First-principles data

DFT-PBEsol predicts that InZnPTe in R3m has a formation energy of -0.30 eV per atom. MACE-MPA-0 (machine-learned potential) predicts that Lu₂Si₂Se₇ in C2/m has a formation energy of -0.87 eV per atom. SCAN gives HfZrPt2Pd4 in P4/mmm (remark: doubtful: it includes the strain energy of another functional's geometry) a formation energy of -1.05 eV per atom. DFT (LDA) predicts that SnInCu₂ in Cmmm (remark: doubtful: it includes the strain energy of another functional's geometry) has a formation energy of 0.21 eV per atom. hybrid DFT (HSE06) predicts that SiC in P6₃/mmc (remark: doubtful: it includes the strain energy of another functional's geometry) has a formation energy of 0.26 eV per atom. In the lab, SiC (cubic, beta, F-43m) shows a formation enthalpy of -65.3 kJ/mol (298.15 K). DFT (r2SCAN) predicts that HgPb₂Te₃ in Immm has a formation energy of -0.32 eV per atom. DFT (LDA) gives Ni7Cu2 in P-62m (remark: doubtful: it includes the strain energy of another functional's geometry) a formation energy of 0.10 eV per atom. DFT (r2SCAN) gives Cs2VBr4I2 in I4/mmm a formation energy of -1.51 eV per atom.